We ran DFT-r2SCAN on neutral interstitial C (C_i) in EuGe2-type CaSi2 (27 atoms per supercell) and found that its density of states within about 0.4 eV of the Fermi level is 0.175 states/eV per atom.
When Zn substituting for Al (10-fold site) in RuCuAl4 [R-3m] (6.25% Zn) is calculated with DFT (LDA), the density of states within about 0.4 eV of the Fermi level is 0.394 states/eV per atom.
We ran DFT-r2SCAN on a neutral Si vacancy (site 2 of 2) in GdScSi2 [Amm2] (28-atom cell) and found that its density of states within about 0.4 eV of the Fermi level is 0.565 states/eV per atom, its spin polarisation near the Fermi level is -1.38 %, its net spin moment of the cell is 53.47 μB and its largest spin moment on one atom is 7.182 μB.
When a substitutional P impurity at the O site (P_O) (next to 1 Ir and 2 Pt) in PtIrO4 [P-421m] (substitution level 1/16) is calculated with DFT-PBE, the density of states within about 0.4 eV of the Fermi level is 0.529 states/eV per atom.
When a neutral Au vacancy (V_Au) in AuLi2P [P-3m1] (biaxially strained by +1.2% in the (0001) plane (ordered-cell indices), supercell of 72 atoms) is calculated with PBE+D3(BJ), the density of states within about 0.4 eV of the Fermi level is 0.080 states/eV per atom.
When Bi substituting for Si (site 3 of 3) in Pt2Pd2GeSi3 [Pm] (under -1.6% of biaxial strain in the (001) plane (on the ordered crystal's own axes), 16.7% Bi) is calculated with DFT-PBE, the density of states within about 0.4 eV of the Fermi level is 0.371 states/eV per atom.
We ran DFT-PBEsol on a neutral N vacancy (V_N) (next to 6 Ti) in Ti3Hf2CN4 [R-3m] (40 atoms per supercell) and found that its density of states within about 0.4 eV of the Fermi level is 0.355 states/eV per atom.
When a neutral Sn vacancy (site 1 of 4) in Sn4Si4C5Ge3 [Pm] (32-atom cell) is calculated with DFT-r2SCAN, the density of states within about 0.4 eV of the Fermi level is 0.173 states/eV per atom.